Computed values

β-Si3N4(0001) with 6.0 F and 6.0 NH per nm², band of the antisymmetric Si-N stretch of NH bonded to two Si (mixed with the bend of NH bonded to two Si; Si-F stretch of F bonded to Si; 9 modes per cell), 1.5 nm² cell by GGA-PBEsol → ⟨d⟩ of the stretching bonds 1.701 Å
hydroxyl-terminated monoclinic HfO<sub>2</sub>(-111) with 2.3 terminal and 2.3 bridged OH per nm², band of the symmetric N-C stretch of CH3 bonded to N (one mode per cell) at the reacting site after the step O-H* + SiMe2(NMe2)2 → O-SiMe2(NMe2)* + HNMe2, cell covering 1.3 square nanometres by rev-vdW-DF2 (remark: the product may have lower forms) → ⟨d⟩ of the stretching bonds 1.491 Å
alpha-cristobalite SiO<sub>2</sub> (101) surface carrying 4.9 × 10¹⁴ single silanols/cm², band of the antisymmetric C-H stretch of CH3 bonded to Si (6 modes per cell) at the reacting site before the step O-SiMe3* + BCl3 → O-BCl2* + SiMe3Cl (earlier: SiMe3(NMe2) binds at O-H and loses NMe2 as HNMe2), cell covering 1.6 square nanometres by r2SCAN+rVV10 → ⟨d⟩ of the stretching bonds 1.095 Å, Cartesian force constant of the bonded pair projected onto the bond axis 30.0 eV/Å²
Si(110) covered with hydrogen except at the reacting site, band of the Ge-Si stretch of SiH bonded to two Cl and Ge (one mode per cell) at the reacting site after the step SiH2Cl2(g) → SiHCl2* + H* (at two bonded surface atoms (bare Ge and bare Ge)), cell covering 1.3 square nanometres by GGA-PBEsol (remark: the product may have lower forms) → ⟨d⟩ of the stretching bonds 2.400 Å